DFT results

crystal	symmetry	theory	result
Hg2Cd2ZnTe5	I-4m2	r2SCAN+rVV10	highest phonon frequency 181 cm-1; highest longitudinal phonon frequency at gamma 181 cm-1
AgPdCrO4	Imma	r2SCAN+U	highest phonon frequency 610 cm-1; mean phonon frequency 359 cm-1; Debye temperature of the mean phonon frequency 689 K; widest phonon gap 0 cm-1; zero point energy 66.8 meV/atom; isochoric specific heat at 298 K 0.402 J/(g K)
BiLaO$_{6}$Sn	P$\bar{3}$1c, no. 163	r²SCAN	highest phonon frequency 634 cm-1; mean phonon frequency 326 cm-1; Debye temperature of the mean phonon frequency 626 K; widest phonon gap 66 cm-1; zero point energy 60.7 meV/atom; isochoric specific heat at 298 K 0.315 J/(g K)
BaCa$_{2}$In$_{6}$O$_{12}$	P$\bar{6}$, no. 174	r²SCAN	highest phonon frequency 620 cm-1; highest longitudinal phonon frequency at gamma 618 cm-1; mean phonon frequency 303 cm-1; Debye temperature of the mean phonon frequency 581 K; widest phonon gap 0 cm-1; zero point energy 56.3 meV/atom
double perovskite Ca$_{2}$GaNbO$_{6}$	-	r²SCAN	highest phonon frequency 807 cm-1; mean phonon frequency 345 cm-1; Debye temperature of the mean phonon frequency 662 K; widest phonon gap 113 cm-1; zero point energy 64.1 meV/atom; isochoric specific heat at 298 K 0.576 J/(g K)
MgZr(PO4)2·4H2O	P-1	r²SCAN	highest phonon frequency 3774 cm-1; highest longitudinal phonon frequency at gamma 3774 cm-1; mean phonon frequency 873 cm-1; Debye temperature of the mean phonon frequency 1675 K; widest phonon gap 1430 cm-1; zero point energy 162.4 meV/atom
Ca$_{2}$N (calcium subnitride)	R$\bar{3}$m, no. 166	r2SCAN+rVV10	highest phonon frequency 488 cm-1; mean phonon frequency 253 cm-1; Debye temperature of the mean phonon frequency 486 K; widest phonon gap 0 cm-1; zero point energy 47.1 meV/atom; isochoric specific heat at 298 K 0.692 J/(g K)
Cs$_{2}$U$_{2}$O$_{7}$ (caesium diuranate)	C2/m, no. 12	r²SCAN	highest phonon frequency 874 cm-1; highest longitudinal phonon frequency at gamma 874 cm-1; mean phonon frequency 270 cm-1; Debye temperature of the mean phonon frequency 518 K; widest phonon gap 127 cm-1; zero point energy 50.2 meV/atom
Cl$_{2}$F$_{4}$NaSb	P4$_{2}$/m, no. 84	r²SCAN	highest phonon frequency 631 cm-1; highest longitudinal phonon frequency at gamma 631 cm-1; mean phonon frequency 243 cm-1; Debye temperature of the mean phonon frequency 466 K; widest phonon gap 131 cm-1; zero point energy 45.2 meV/atom
Ba$_{2}$S$_{4}$Ti	Pnma, no. 62	r2SCAN+rVV10	highest phonon frequency 505 cm-1; highest longitudinal phonon frequency at gamma 505 cm-1; mean phonon frequency 183 cm-1; Debye temperature of the mean phonon frequency 351 K; widest phonon gap 176 cm-1; zero point energy 34.0 meV/atom
AgCuGa2Se4	I-4	r²SCAN	highest phonon frequency 264 cm-1; highest longitudinal phonon frequency at gamma 264 cm-1; mean phonon frequency 146 cm-1; Debye temperature of the mean phonon frequency 280 K; widest phonon gap 20 cm-1; zero point energy 27.1 meV/atom
CuF$_{6}$Y	R$\bar{3}$, no. 148	r²SCAN	highest phonon frequency 602 cm-1; highest longitudinal phonon frequency at gamma 597 cm-1; mean phonon frequency 278 cm-1; Debye temperature of the mean phonon frequency 532 K; widest phonon gap 78 cm-1; zero point energy 51.6 meV/atom